O vacancy with 2 neighboring O replaced by 2 N, near the a-Al<sub>2</sub>O<sub>3</sub>/a-InGaZnO<sub>4</sub> interface, within non-crystalline InGaZnO<sub>4</sub>, 0.7 Å from interface no. 2 by DFT (r2SCAN) (remark: one site in one model; a metastable level in HSE06; the glass itself may hold the carrier; involves a charge at which two N have bonded as N2 or its anion; the defect moves or rebonds away from this site; includes a wider rearrangement of the stack; the same calculation in HSE06 missed its lab check) → +2/+1 trap level above the valence band edge of amorphous InGaZnO<sub>4</sub> 0.67 eV
O interstitial near the interface of noncrystalline SiO<sub>2</sub> on noncrystalline InGaZnO<sub>4</sub> (model 2), 0.4 Å inside a-SiO<sub>2</sub> from interface 2, coordinated by 2 O (q = +2) or by 1 Si and 2 Zn (q = -2) by HISS (remark: one site in one model; includes a wider rearrangement of the stack; the defect moves or rebonds away from this site; not converged with the cell's size; the same calculation in HSE06 missed its lab check) → -1/-2 trap level above the valence band edge of amorphous InGaZnO<sub>4</sub> 2.33 eV
near-interface W_Ga in an a-HfO<sub>2</sub>/a-InGaZnO<sub>4</sub> stack, within non-crystalline InGaZnO<sub>4</sub>, 2.8 Å from interface no. 1 by hybrid DFT (HSE06) (remark: one site in one model; one charge is only metastable; includes a wider rearrangement of the stack) → +3/+2 trap level above the valence band edge of amorphous InGaZnO<sub>4</sub> 3.63 eV